Computed values

Formula, Space group, Case, Functional, Theoretical electronic band gap [eV]
BiCsSe₂, R3̄m, -, HISS, 1.79
PbPd₅Sn, P4/mmm, -, vdW-DF, 0.00
CrMoN₇Ti₅, R3m, -, HSE06, 0.00
FeNiPd₂, P2/m, 8 GPa, vdW-DF-C09, 0.00